Computed values

With rev-vdW-DF2, we obtain for MnPO3 (C2/m) a mean distance from the O site to its first shell of neighbours of 1.562 Å. Calculations on O3PSn (C2/m) with rev-vdW-DF2 yield a mean distance from the O site to its first shell of neighbours of 1.558 Å. With rev-vdW-DF2, we obtain for FePO3 (C2/m) (remark: not the ground state) a mean distance from the O site to its first shell of neighbours of 1.563 Å. Calculations on CdNb2O7Zn (C2) with DFT (PBEsol) yield a mean distance from the O site to its first shell of neighbours of 2.026 Å.